First-principles data

compound; space group; system; method; remark; result
gaseous VHEt3; -; name: triethylhydridovanadium; ωB97M-V without VV10//ωB97X-D3(BJ); not checked against measurements; mean static electronic polarizability 18.4 Å³
BP (space group F-43m) doped with Mg to 1.3×10²¹ cm⁻³ (3.12% substitution of B); -; neutral dopants arranged periodically, fixed undoped r2SCAN cell, without spin-orbit interaction; TASK on r2SCAN geometries; "the same calculation in HSE06 missed its lab check; the mass is rough, as the band is strongly mixed"; "optical effective mass of the holes 0.449 m_e; unscreened plasma energy 2.03 eV"
α-cristobalite SiO₂(101) slab carrying 4.9 OCH₃ per nm² of surface; -; "Al atom (in CH3AlCl; bonded to C and Cl, and to 2 O of the surface) of reacted AlMe2Cl (split into CH3AlCl (on O) and C2H6 (with CH3 from the slab, with no bond to the surface)), surface coverage 0.61 nm⁻²"; HSE06 ΔSCF on r2SCAN+rVV10 geometries; "its lab check passed, but had no case like this; its calibration, in a metal, may not carry over; other products may be lower"; core-level Al 2p3/2 binding energy (from the vacuum level of the adsorbate-free surface, calibrated to one measured line) 78.71 eV
ordinary near-interface As–As bond in Al₂O₃/GaAs(001) (As-terminated substrate); -; 1.5 Å into the GaAs from interface 2, the lower As-terminated (001) face of GaAs against Al2O3, total charge 0, reaction: among the atoms of As-As + H2, a step that breaks As-As, As-H, As-H, O-Al and Al-H and forms As-H, As-H and As-H; RPBE; "one path at one site in one model; a more direct path may be much lower; more than one step, with one saddle converged; r2SCAN's zero-point terms may not suit the hybrids; not checked against measurements"; energy of the transition state relative to the neutral site alone and H2 in the gas 1.41 eV
In₃AlAs₄; No. 215; Rh incorporated on the In sublattice, ordered alloy; HSE06 hybrid DFT; -; lowest stable charge -1 e
Nb₄N₃; No. 139; Fe diffusion by exchange with a vacancy, Nb sublattice, paired with V_Nb, rich limits at the elemental references or the onset of spontaneous vacancy formation, other compounds not considered; RPBE on r2SCAN geometries; "the same calculation in r2SCAN missed its lab check; diffusion in real samples may be far faster"; "activation energy of diffusion with equilibrium vacancies (Nb-rich) 4.39 eV; activation energy of diffusion with equilibrium vacancies (N-rich) 3.02 eV"
rutile TiO2 with 1 Ga for Ti and 1 P for Ti in 16 formula units; -; lowest arrangement found, stress-free, space group P1, the ideal rutile cell's axes a ≤ b; DFT (PBEsol); "the same calculation in r2SCAN+rVV10 missed its lab check; the rutile cell can't hold a distortion that may lower it; the cell is polar, so this may be a frozen ferroelectric's response; undoped rutile TiO2 comes out much too soft"; "soft-mode frequency along a 66 cm-1; soft-mode frequency along b 66 cm-1; soft-mode frequency along c 76 cm-1; soft-mode share of the ionic permittivity along a 0.31; soft-mode share of the ionic permittivity along b 0.31; soft-mode share of the ionic permittivity along c 0.29"
loss of one F atom from adsorbed MoF₅ to the Mo(110) surface, leaving MoF₄* and F*, at a hydrogen precoverage of 10.7 atoms per nm²; -; 1.12 nm² surface supercell; harmonic transition-state theory on RPBE//rev-vdW-DF2; "an adsorbed state may be short-lived; may be too fast, as any rise to the separated fragments isn't counted"; "log10 of the forward rate constant in s⁻¹ (200 °C) 11.8; log10 of the forward rate constant in s⁻¹ (300 °C) 12.0; log10 of the forward rate constant in s⁻¹ (400 °C) 12.1"
SiH₂I₂* → SiH₂I* + I* on δ-Ni₂Si(100) (b < a < c), Ni-terminated, 13.4 Si nm⁻² precoverage; -; 1.05 nm² surface supercell; rev-vdW-DF2; "not checked against measurements; the surface itself rearranges"; reaction energy (each species adsorbed separately) -1.59 eV
the reaction SiHCl3* → SiCl3* + H* on Co/Si-terminated CoSi(100) precovered with 8.5 Cl per nm²; -; 1.17 nm² cell; rev-vdW-DF2; "this method missed its lab check on clean surfaces' barriers; the layer rearranges into a higher form than its reference, and a lower one may exist; it binds differently on the clean surface; the clean surface's value is doubtful"; energy of the transition state less that on the clean surface, both relative to the gas 2.74 eV
the reaction Ru(tmm)(CO)3* → Ru(CO)3* + tmm* on Ru(0001); -; tmm: trimethylenemethane; harmonic transition-state theory on rev-vdW-DF2; "this method missed its lab check on barriers; a ligand is bound by another atom than usual; DFT didn't follow the whole path"; log10 of the backward rate constant in s⁻¹ (300 °C, per site at unit coverages) -0.4
substitutional Sn on Ti sites at the (131) twin boundary of C54-TiSi₂; -; substituting on the most compressed Ti site, one solute atom per 0.73 nm², with a the shortest axis and c the longest; r2SCAN meta-GGA; not checked against measurements; segregation energy from a substitutional site in bulk TiSi2 (negative if bound) 0.57 eV
a-In–Ga–Zn–O with cation ratio In:Ga:Zn = 5:1:3; -; "O atom (bonded to 4 In; 3.20 Å from the defect) at interstitial H (charge -1; as a hydroxyl; nearest metals In at 2.5 Å, In at 2.6 Å, In at 2.6 Å, Ga at 2.7 Å and Zn at 3.0 Å)"; r2SCAN meta-GGA; "such values missed their lab check; a learned potential made the glass; it may ionize in a larger cell; metals trap two of the electrons, and in HSE06 such forms are almost never as stable as charge +1"; "quadrupole coupling C_Q of ¹⁷O 1.61 MHz; field-gradient asymmetry η 0.49"
HfZrO₄; No. 7; La–Sr defect pair (La_Zr–Sr_Hf), polar orthorhombic phase, Hf and Zr in alternate (001) planes, charge 0, spin 1/2, about C1 symmetry, nucleus: O with 2 Zr at 2.06 to 2.13 Å and 1 Hf at 2.15 Å, 2.75 Å from the atom with the most spin; r2SCAN on HSE06 geometries; the defect's images may have set the spin's place; "quadrupole coupling eQVzz/h of ¹⁷O 0.98 MHz; net spin on the atom (in its Voronoi cell) 0.034 electrons"
cubic diamond (C); -; substitutional Be, charge 0, spin 1, about Cs symmetry, nucleus: C with 4 C at 1.50 to 1.55 Å, 1.5 Å from the atom with the most spin, mean of 2 alike, the lower in isotropic coupling's size of 2 such; PBEsol on HSE06 geometries; -; "isotropic ¹³C hyperfine coupling a -2.35 MHz; axial ¹³C hyperfine coupling b (A∥ = a + 2b) 1.45 MHz; net spin on the atom (in its Voronoi cell) 0.019 electrons"
amorphous Ga-Zn-O with Ga:Zn = 5:1; -; "Ga atom (with a share of the trapped electrons; neighbours O at 1.90, 1.91, 2.13 and 2.14 Å; nearest metal Ga at 2.38 Å; 4.44 Å from the defect) at interstitial H (charge -1; as a hydroxyl; nearest metals Ga at 2.3 Å, Ga at 2.4 Å, Ga at 2.6 Å, Ga at 2.7 Å and Zn at 3.1 Å)"; HSE06 ΔSCF on r2SCAN geometries; "not checked against measurements; a learned potential made the glass; metals trap two of the electrons; without the cell's charged background, about 0.2 eV higher per unit of positive charge"; core-level Ga 2p binding-energy shift (relative to its element's mean in the defect-free film) -0.42 eV
zinc-blende SiGe; -; Hg incorporated on the Si sublattice, an ordered alloy, charge -1, spin 1/2, about Cs symmetry, nucleus: Ge with 4 Si at 2.39 to 2.40 Å, 3.82 Å from the atom with the most spin; DD-PBE0 on HSE06 geometries; sensitive to the k-mesh; net spin on the atom (in its Voronoi cell) 0.027 electrons
a Si dangling bond (backed by two Ge and one Si) near the interface of HfO2/SiO2 on Si0.75Ge0.25(001) strained to Si; -; 0.6 Å into the Si0.75Ge0.25 from interface 4, the lower (001) face of Si0.75Ge0.25 against SiO2, total charge 0, reaction: Si-H + H2O → Si-OH + H2; RPBE; "one path at one site in one model; not checked against measurements"; "energy of the initial state relative to the neutral passivated site alone and H2O in the gas 0.91 eV; energy of the transition state relative to the neutral passivated site alone and H2O in the gas 2.42 eV; energy of the final state relative to the neutral passivated site alone and H2O in the gas 0.88 eV"
amorphous Ga-Zn-O with Ga:Zn = 1:2; -; "O atom (bonded to 1 Ga and 3 Zn; to 1 Ga and 2 Zn without the defect; 3.96 Å from the defect) at interstitial H (charge -1; as a hydroxyl; nearest metals Zn at 2.2 Å, Zn at 2.4 Å, Zn at 2.5 Å, Zn at 2.6 Å and Zn at 2.7 Å)"; HSE06 on r2SCAN geometries; "such values missed their lab check; a learned potential made the glass; metals trap two of the electrons, and in HSE06 such forms are almost never as stable as charge +1; includes a lasting rearrangement of the glass"; quadrupole coupling C_Q of ¹⁷O -3.40 MHz
monoclinic ZrO2; P21/c; C on O's site next to Y on Zr's site, charge 0, spin 1/2, on the O site with 3 Zr at a mean 2.09 Å, about C1 symmetry, nucleus: Zr with 7 O at 2.07 to 2.26 Å, 3.12 Å from the atom with the most spin; PBEsol on HSE06 geometries; "the isotropic part is numerically unsure by about 3 MHz; the isotropic part lacks core polarization"; isotropic ⁹¹Zr hyperfine coupling a -10.1 MHz
the aqueous cleavage of the Si-N bond of SiF3-NHBH2 (a cluster model of SiBN) by water; -; 3 further explicit waters, in pure water, associative path; DLPNO-CCSD(T)/CBS//B3LYP-D4 plus ωB97M-V/SMD solvation; "this method missed its lab check; in ωB97M-V/SMD it lies below a neighboring minimum, so is no barrier from that side"; Gibbs energy of the third transition state relative to the separated reactants (Si-N breaks, 25 °C) 18.6 kJ/mol
O-deficient, Y-doped monoclinic ZrO₂ (P21/c), 12.5% of cation sites holding Y and 3.12% of O sites empty for charge neutrality; -; Zr₂₈Y₄O₆₂ SQS supercell, one configuration, matched to the polar phase's (001) plane at -2% biaxial strain, own lowest-energy orientation; DFT-LDA; not checked against measurements; "shortest edge of the pseudocubic cell 4.955 Å; middle edge of the pseudocubic cell 5.115 Å; longest edge of the pseudocubic cell 5.361 Å"
monoclinic Ga₂O₃; -; F–Zn defect pair (F_O–Zn_Ga), charge +1, spin 1/2, on the Ga site with 4 O at a mean 1.84 Å and the O site with 3 Ga at a mean 1.91 Å, about C1 symmetry, nucleus: Ga with 4 O at 1.82 to 1.88 Å, 3.28 Å from the atom with the most spin; DD-PBE0 on HSE06 geometries; the isotropic part lacks core polarization; "isotropic ⁶⁹Ga hyperfine coupling a -31.0 MHz; axial ⁶⁹Ga hyperfine coupling b (A∥ = a + 2b) 0.48 MHz"
ZrSiO₄; No. 141; W incorporated on the Si sublattice; r2SCAN with HSE06 band edges; a further charge may be stable; highest stable charge 2 e